First-principles data

Compound & Symmetry & Theory & Result \\
\hline
InAg6F12 & No. 148 & r2SCAN meta-GGA & Ag local moment 0.32 μB \\
SnFeSr2O6 & No. 123 & r2SCAN+U & Fe local moment 3.47 μB \\
NaLi2CeCl6 & R3 & r2SCAN+U & Ce local moment 0.99 μB \\
Rh3Ti2Zr3 & No. 71 & r2SCAN meta-GGA & Ti local moment 0.45 μB \\
Rh2Ni7Fe & No. 2 & r2SCAN meta-GGA & Fe local moment 3.19 μB; Rh local moment 0.74 μB \\
Pd7MnAs2Te2 & No. 139 & r2SCAN meta-GGA & Mn local moment 4.22 μB \\
AlNiCo2 & No. 119 & r2SCAN meta-GGA & Ni local moment 0.54 μB; Al local moment -0.04 μB \\
AgMn2Zr3 & No. 123 & r2SCAN meta-GGA & Mn local moment 3.71 μB \\
MnNa2I5 & No. 8 & r2SCAN+U+rVV10 & Mn local moment 4.29 μB \\
Am2CN2Cl2 & No. 12 & r2SCAN meta-GGA & Am local moment 6.29 μB \\
EuSn2P2 & R-3m & r2SCAN+rVV10 & Eu local moment 6.79 μB \\
Ag2CuPuO6 & C2/m & r2SCAN meta-GGA & Ag local moment -0.07 μB; Cu local moment 0.09 μB; Pu local moment 1.27 μB \\